DFT results

Within r2SCAN meta-GGA, an O atom (bonded to 1 In and 2 Ga; 2.92 Å from the defect) at an O vacancy (charge 0; the missing O was bonded to 3 Ga; nearest metals Ga at 1.5 Å, Ga at 1.7 Å, Ga at 2.5 Å, In at 3.0 Å and Ga at 3.3 Å) in amorphous In-Ga oxide (In:Ga = 1:1) (remark: such values missed their lab check; a learned potential made the glass) is found to have a quadrupole coupling C_Q of ¹⁷O of 6.14 MHz and a field-gradient asymmetry η of 0.59.